| Compound | Space group | Method | Average bond length from Ba to its 7 closest atoms [angstrom] |
|---|---|---|---|
| Ba2Y2O5 | C2/m | r²SCAN | 2.752 |